Ru_Si at the coincidence interface of tetragonal MoSi2(110) with 3C-SiC(111) terminated by Si, on the highest-compression Si site, 1 solute per 0.71 nm², 4:9 surface-cell ratio, 0.1° in-plane rotation, SiC under -2% and -2.3% strain / r2SCAN (remark: not checked against measurements; an idealized interface, with no sites tried inside the SiC; may not be fully relaxed) / E_seg relative to a substitutional site in bulk MoSi2 (negative if bound) -0.48 eV
As_Si substitutional defect at the coincidence-site interface of tetragonal-phase MoSi2(110) and Ta-terminated WC-structured TaN(0001), on the highest-compression Si site, 1 solute per 0.71 nm², 4:9 surface-cell ratio, 0.1° in-plane rotation, TaN under 2.8% and 2.5% strain / r2SCAN (remark: not checked against measurements; an idealized interface, with no sites tried inside the TaN) / E_seg relative to a substitutional site in bulk MoSi2 (negative if bound) 0.15 eV
Mn substituting for Si at the coincidence interface of tetragonal MoSi2(110) with β-Si3N4(0001), substituting for Si 1.0 Å from the interface plane, one solute atom per 0.53 nm², matched at 3:1 surface cells, rotated by 29.9°, Si3N4 strained by 3.1% and 2.8% / r2SCAN (remark: not checked against measurements; an idealized interface, with no sites tried inside the Si3N4) / E_seg relative to a substitutional site in bulk MoSi2 (negative if bound) -1.03 eV
Cl substituting for Si at the coincidence interface of tetragonal MoSi2(110) with TiN(001), solute coverage 1 atom per 1.06 nm², 6:12 coincidence cell, 1.7° rotation, TiN strained 2.7% and -3.8% / RPBE (remark: not checked against measurements; an idealized interface, with no sites tried inside the TiN) / impurity segregation energy at the most favourable site with respect to a substitutional lattice site in bulk MoSi2 (negative = exothermic) -2.34 eV
S substituting for Si at the coincidence interface of tetragonal MoSi2(110) with Ru(0001), 1.24 nm² of interface per solute atom, supercell with 7:19 surface cells, rotation angle 4.2°, in-plane strains in Ru of 1.6% and 1.3% / r2SCAN (remark: not checked against measurements; an idealized interface, with no sites tried inside the Ru) / impurity segregation energy at the most favourable site with respect to a substitutional lattice site in bulk MoSi2 (negative = exothermic) -1.21 eV
P substituting for Si at the (114)[1-10] symmetric tilt grain boundary in C11b MoSi2, substituting for Si 0.7 Å from the boundary plane, one solute atom per 0.81 nm² / r2SCAN (remark: not checked against measurements) / E_seg relative to a substitutional site in bulk MoSi2 (negative if bound) -0.22 eV
B on Si at the coincident-site interface of tetragonal MoSi2 (110) and bcc Ta (110), on the Si site 0.3 Å from the interface, 1 solute atom per 1.06 nm², 3:7 surface cell match, 24.7° rotation, Ta strained by 1.4% and -3.1% / r2SCAN (remark: not checked against measurements; an idealized interface, with no sites tried inside the Ta; the solute relaxes over 1 Å off that site) / E_seg relative to a substitutional site in bulk MoSi2 (negative if bound) -0.23 eV
substitutional Sb on an Si site at the coincidence interface between tetragonal MoSi2(110) and N-terminated hexagonal wurtzite AlN(000-1), solute coverage 1 atom per 0.71 nm², 4:9 coincidence cell, 0.1° rotation, AlN strained -2.8% and -3.1% / RPBE (remark: not checked against measurements; an idealized interface, with no sites tried inside the AlN) / impurity segregation energy at the most favourable site with respect to a substitutional lattice site in bulk MoSi2 (negative = exothermic) -1.09 eV
P substituting for Mo at the coincidence interface of tetragonal MoSi2(110) with Ti(0001), 0.71 nm² of interface per solute atom, supercell with 4:9 surface cells, rotation angle 0.1°, in-plane strains in Ti of 2.8% and 2.5% / PBEsol (remark: not checked against measurements; an idealized interface, with no sites tried inside the Ti) / impurity segregation energy at the most favourable site with respect to a substitutional lattice site in bulk MoSi2 (negative = exothermic) -4.75 eV